Crystal; Method; Remark; log₁₀ of the upper limit on doping in cm⁻³
10^16.65 cm⁻³ Zn-doped GaSe from growth at 900 °C and anion share 0.8; VASP (PBEsol with hybrid band edges); in holes, at the solubility limit; 15.47
zinc-doped CuGaSe2 with a dopant concentration of 10^20.2 cm⁻³, grown at 800 °C with anion and copper shares of 1 and 1 respectively; HSE with 33% exact exchange; in holes, at the solubility limit; 19.85
10^20.03 cm⁻³ Na-doped SnSe from growth at 400 °C and anion share 1; our DFT code (r2SCAN); in holes, at the solubility limit; 20.19
10^18.55 cm⁻³ Be-doped BAs from growth at 900 °C and anion share 1; HSE (25% exact exchange, 33% in cubic BN) defect energies in mass action; in holes, at the solubility limit; 18.97